Q: What does HSE06 give for ordered AlP₀.₂As₀.₈ in No. 119?
A: The calculated smallest direct gap is 2.266 eV.

Q: What does r²SCAN give for CsRbPb₂STe₂ in No. 8 (+5.4% shear strain between [001] and [010])?
A: The calculated band gap is 1.13 eV.

Task: estimate the r²SCAN result for Hf2SiO in P63/mmc (+1.5% biaxial strain in the (0001) plane, other dimensions held) (remark: without LO-TO splitting).
Answer: highest zone-center phonon 431 cm⁻¹

Q: What does PBEsol give for TaTi₃C₄ in No. 221?
A: The phonon-limited resistivity at 300 K is 14.1 μΩ cm.

Q: What does PBEsol give for NbV₂ in No. 227?
A: The lowest optical phonon at the zone centre (negative if imaginary) is 183.8 cm⁻¹, the electron-phonon coupling constant λ is 1.323 and the electrons' mean free path at 300 K is 1.774 nm.

Q: What does r²SCAN give for WMo3N4 in P-3m1?
A: The volume is 10.0 Å³ per atom.

Q: What does HSE06 give for Li₆YLuAs₄ in No. 12 (+3% biaxial strain in the (100) plane, other dimensions held)?
A: The calculated smallest direct gap is 0.709 eV, the energy relative to the unstrained cell is 14.44 meV/atom and the mean in-plane stress, positive in tension is 4.230 GPa.

Task: estimate the PBEsol result for In3Ga3SbAs5 in Pmm2.
Answer: shear modulus (Hill average) 30.77 GPa, Young's modulus (Hill average) 78.47 GPa, Poisson's ratio (Hill average) 0.275, Vickers hardness (empirical estimate) 4.647 GPa, longitudinal speed of sound in a polycrystal 4.238 km/s and transverse speed of sound in a polycrystal 2.361 km/s

Task: estimate the SevenNet-0 (machine-learned potential) result for NiPd₂O₄ in No. 65.
Answer: highest zone-centre vibration of the computed cell 553.8 cm⁻¹

Q: What does PBEsol give for MnIr₃ in No. 221?
A: The volume is 13.4 Å³ per atom.

Task: estimate the r²SCAN result for MgZn3Ge2O8 in Cm.
Answer: density 6.119 g/cm³, mean distance to the nearest neighbour 1.931 Å, lattice constant a 9.664 Å, lattice constant b 2.861 Å, lattice constant c 9.692 Å and β of the conventional cell 90.24 °

Q: What does TASK give for Sr₂MgBi₂ in No. 36?
A: The electron effective mass is 0.32 electron masses.

Q: What does HSE06 give for BaSrAgBi in No. 216?
A: The lowest optical phonon at the zone centre (negative if imaginary) is 53.96 cm⁻¹.

Q: What does r²SCAN give for Sr₂NiCu in No. 160?
A: The volume is 29.9 Å³ per atom.

Q: What does optB86b-vdW give for ZrNbAl₄ in No. 216?
A: The formation energy is -0.41 eV per atom.

Q: What does r²SCAN give for Hf2GePtS8 in C2/m?
A: The hole mass (harmonic mean over directions) is 0.709 m_e.

Task: estimate the r²SCAN result for KRb3Pd2H4 in Amm2 (remark: without LO-TO splitting).
Answer: highest zone-center phonon 1681 cm⁻¹

Task: estimate the r²SCAN result for ordered LiSrBr₀.₅Cl₂.₅ in No. 1 (remark: doubtful: two programs disagree under PBEsol).
Answer: hole mass (harmonic mean over directions) 2.166 m_e

Task: estimate the r²SCAN result for Al₂B₅N₆P in No. 160 (remark: without LO-TO splitting).
Answer: highest zone-center phonon 1201 cm⁻¹

Task: estimate the HISS result for MgRhN in No. 131.
Answer: calculated band gap 0.00 eV

Task: estimate the SCAN result for AuTeH in P-1 (remark: doubtful: it includes the strain energy of another functional's geometry).
Answer: formation energy -0.09 eV per atom

Task: estimate the SevenNet-l3i5 (machine-learned potential) result for NaSrCO₃F in No. 187 (remark: without LO-TO splitting).
Answer: highest zone-center phonon 1376 cm⁻¹

Task: estimate the PET-OMAD-S (machine-learned potential) result for Sr₂SbBr in No. 166 (remark: without LO-TO splitting).
Answer: highest zone-center phonon 136 cm⁻¹

Q: What does PBEsol+DMFT give for D022 VPt₃ in No. 139?
A: The largest lasting moment of a d shell in the paramagnet is 0.659 μB, the largest instantaneous moment of a d shell is 1.976 μB and the mass enhancement of the quasiparticles is 1.412.

Task: estimate the MACE-MPA-0 (machine-learned potential) result for AuSn in Pm-3m.
Answer: energy relative to the P63/mmc structure 123.7 meV/atom

Q: What does r²SCAN give for La₂Au₃Cu in No. 25?
A: The lattice constant a is 3.817 Å, the lattice constant b is 4.575 Å, the lattice constant c is 8.087 Å, the density is 10.96 g/cm³ and the mean distance to the nearest neighbour is 2.818 Å.

Task: estimate the HSE06+BSE result for MgB₂GeO₆ in No. 148.
Answer: binding energy of the lowest direct exciton 0.875 eV, energy of the lowest bright exciton 5.900 eV and refractive index at 589 nm with excitons 1.858

Q: What does r²SCAN give for TiGeO₄ in No. 65 (+0.75% uniaxial strain along [001])?
A: The lattice constant a is 6.369 Å, the lattice constant b is 6.413 Å, the lattice constant c is 2.924 Å, the density is 5.130 g/cm³, the mean distance to the nearest neighbour is 1.912 Å and the shortest distance from O to its first shell of neighbours is 1.905 Å.

Task: estimate the HSE06 result for CuAl2-type RhZr₂.
Answer: volume 19.9 Å³ per atom

Task: estimate the PET-OMat-S (machine-learned potential) result for Lu5Co4Cu in P4/mmm.
Answer: formation energy -0.28 eV per atom

Task: estimate the revTPSS result for CaAg2Se2 in P-3m1.
Answer: electron effective mass 0.11 electron masses

Q: What does HSE06 give for LaTlO₃ in No. 194?
A: The calculated smallest direct gap is 2.977 eV, the hole mass (harmonic mean over directions) is 2.966 m_e, the shear modulus (Hill average) is 45.08 GPa, the Young's modulus (Hill average) is 121.2 GPa, the elastic constant C11 is 195.3 GPa and the elastic constant C12 is 97.63 GPa.